Computed values

Q: What does rev-vdW-DF2//r²SCAN+rVV10 give for the reaction Hf* + 4 F* + 2 Hacnac(g) → Hf vacancy + HfF2(acnac)2(g) + 2 HF(g) (acnac = 4-iminopent-2-en-2-olate) at a top Hf atom (originally bonded to 6 F; already out on the surface, 6.3 Å from its lattice site) on fluorinated monoclinic HfO2(-111), with 18.3 F per nm² (in a rebuilt form of the surface, 1.31 nm² cell) (remark: r2SCAN+rVV10 missed its lab check on which materials etch; the surface has many rebuilt forms, and lower ones may exist; the surface is metastable, as it has a lower form)?
A: The overall reaction energy per removed atom is 1.96 eV.

Task: estimate the HSE06-D3(BJ)//r²SCAN+rVV10 result for the reaction Al* + 3 F* + SiI4(g) → Al vacancy + AlF2I(g) + SiFI3(g) at a top Al atom (originally bonded to 5 F) on (11-20) facet of α-AlF3 (1.39 nm² cell) (remark: r2SCAN+rVV10 missed its lab check on which materials etch).
Answer: overall reaction energy per removed atom 3.75 eV

Q: What does rev-vdW-DF2//r²SCAN+rVV10 give for the reaction Ba* + 2 F* + HNMe2(g) → Ba vacancy + BaF(NMe2)(g) + HF(g) at a top Ba atom (originally bonded to 7 F) on BaF2(111) (1.48 nm² cell) (remark: r2SCAN+rVV10 missed its lab check on which materials etch)?
A: The overall reaction energy per removed atom is 7.14 eV.

Task: estimate the rev-vdW-DF2//r²SCAN+rVV10 result for the reaction Sn* + 4 F* + pyridine(g) → Sn vacancy + SnF4(py)(g) (py = pyridine) at a top Sn atom (originally bonded to 5 O and 1 F) on fluorinated (110)-oriented rutile SnO2 with a surface fluorine concentration of 9.3 atoms nm⁻² (1.29 nm² cell) (remark: not checked against measurements; sensitive to the slab's thickness).
Answer: overall reaction energy per removed atom 3.41 eV

Task: estimate the r²SCAN+rVV10 result for the reaction Hf* + 4 F* + 2 CH3CN(g) → Hf vacancy + HfF4(CH3CN)2(g) at a top Hf atom (originally bonded to 6 F) on HfF4(100) (1.52 nm² cell) (remark: not checked against measurements).
Answer: overall reaction energy per removed atom 2.25 eV

Q: What does rev-vdW-DF2//r²SCAN+rVV10 give for the reaction Zr* + 4 F* + CH3CN(g) → ZrF4(CH3CN)(g) at the added Zr atom (originally bonded to 6 F) on β-ZrF4(100) with one added ZrF4 unit (1.54 nm² cell) (remark: not checked against measurements)?
A: The overall reaction energy per removed atom is 0.63 eV.

Q: What does RPBE//r²SCAN+rVV10 give for the etch reaction CuCl(s) + H2(g) → CuH(g) + HCl(g) of crystalline CuCl [F-43m] (remark: only r2SCAN+rVV10 has a lab check's verdict)?
A: The overall reaction energy per removed atom is 2.21 eV.

Task: estimate the RPBE//r²SCAN+rVV10 result for the etch reaction ScF3(s) + 2 Hacnac(g) → ScF(acnac)2(g) + 2 HF(g) (acnac = 4-iminopent-2-en-2-olate) of crystalline ScF3 [Pm-3m] (remark: only r2SCAN+rVV10 has a lab check's verdict).
Answer: overall reaction energy per removed atom 2.37 eV

Q: What does ωB97M-V//r²SCAN+rVV10 give for the etch reaction ZnF2(s) + 2 PMe3(g) → ZnF2(PMe3)2(g) of crystalline ZnF2 [P42/mnm] (remark: only r2SCAN+rVV10 has a lab check's verdict)?
A: The overall reaction energy per removed atom is 0.89 eV.

Task: estimate the rev-vdW-DF2//r²SCAN+rVV10 result for the etch reaction 1/2 Cu2O(s) + HCl(g) + NH3(g) → CuCl(NH3)(g) + 0.5 H2O(g) of crystalline Cu2O [Pn-3m] (remark: only r2SCAN+rVV10 has a lab check's verdict).
Answer: overall reaction energy per removed atom -0.34 eV

Q: What does rev-vdW-DF2//r²SCAN+rVV10 give for the etch reaction 1/2 Y2O3(s) + 3 HCl(g) + PEt3(g) → YCl3(PEt3)(g) + 1.5 H2O(g) of bulk Y2O3 [Ia-3] (remark: only r2SCAN+rVV10 has a lab check's verdict)?
A: The overall reaction energy per removed atom is -0.35 eV.

Q: What does RPBE//r²SCAN+rVV10 give for the etch reaction GaF3(s) + Hacnac(g) → GaF2(acnac)(g) + HF(g) (acnac = 4-iminopent-2-en-2-olate) of crystalline GaF3 [R-3c] (remark: only r2SCAN+rVV10 has a lab check's verdict)?
A: The overall reaction energy per removed atom is 0.35 eV.

Task: estimate the rev-vdW-DF2//r²SCAN+rVV10 result for the reaction Al* + 3 F* + 3 Hacnac(g) → Al vacancy + Al(acnac)3(g) + 3 HF(g) (acnac = 4-iminopent-2-en-2-olate) at a top Al atom (originally bonded to 3 O and 3 F) on fluorinated α-Al2O3(0001) with 15.3 F/nm² (1.37 nm² cell) (remark: r2SCAN+rVV10 missed its lab check on which materials etch).
Answer: overall reaction energy per removed atom 3.81 eV

Q: What does rev-vdW-DF2//r²SCAN+rVV10 give for the etch reaction PbF2(s) + 2 PMe3(g) → PbF2(PMe3)2(g) of crystalline PbF2 [Fm-3m] (remark: only r2SCAN+rVV10 has a lab check's verdict)?
A: The overall reaction energy per removed atom is 0.88 eV.